First-principles data

At the r2SCAN+U level, CaLa3Fe4O12 (Pm, no. 6) shows an electrons per atom (filled shells, La 5d) of 1.2, a band centre from the Fermi level (filled shells, La 5d) of -3.32 eV, an electrons per atom (filled shells, La 4f) of 0.2, a band centre from the Fermi level (filled shells, La 4f) of -2.41 eV, an electrons per atom (filled shells, Fe 3d) of 5.6 and a band centre from the Fermi level (filled shells, Fe 3d) of -5.92 eV.
At the r2SCAN level, Zr2NiAl8 (P4/mmm, no. 123) shows an interband ε2 (3 eV) of 16 and an interband ε2 (5 eV) of 14.
According to r2SCAN, gadolinium cuprate (I4/mmm, no. 139) has a mean Bader basin volume (Gd) of 14.0 Å³, a mean Bader basin volume (Cu) of 11.7 Å³ and a mean Bader basin volume (O) of 12.4 Å³.
According to r2SCAN+U, Ca3GdTi4O12 (Pm, no. 6) has a plasma frequency of 1.79 eV, a rms Fermi velocity of 2.99 ×10⁵ m/s, a resistivity times mean free path of 46.4 ×10⁻¹⁶ Ω m², a lowest plasma frequency of 1.63 eV, a highest plasma frequency of 1.92 eV and a resistivity times mean free path along best axis of 41.4 ×10⁻¹⁶ Ω m².